First-principles data

r²SCAN predicts that MgAgAu₂ [I4/mmm, #139] has an electrons per atom (filled shells, Ag 4d) of 9.9, a band centre from the Fermi level (filled shells, Ag 4d) of -5.01 eV, an electrons per atom (filled shells, Au 5d) of 9.8 and a band centre from the Fermi level (filled shells, Au 5d) of -4.73 eV.
r²SCAN gives MgTiAgAu [F4̄3m, #216] an electrons per atom (filled shells, Ti 3d) of 3.1, a band centre from the Fermi level (filled shells, Ti 3d) of -1.56 eV, an electrons per atom (filled shells, Ag 4d) of 9.8, a band centre from the Fermi level (filled shells, Ag 4d) of -5.37 eV, an electrons per atom (filled shells, Au 5d) of 9.6 and a band centre from the Fermi level (filled shells, Au 5d) of -5.20 eV.
r²SCAN gives Ca₃Ir₂B [C2/c, #15] an electrons per atom (filled shells, Ir 5d) of 8.4, a band centre from the Fermi level (filled shells, Ir 5d) of -2.52 eV, an electrons per atom (filled shells, B 2p) of 2.6 and a band centre from the Fermi level (filled shells, B 2p) of -3.39 eV.
r²SCAN predicts that Mg₄RhPdGe₂ [P6̄m2, #187] has an electrons per atom (filled shells, Ge 4p) of 3.6 and a band centre from the Fermi level (filled shells, Ge 4p) of -3.37 eV.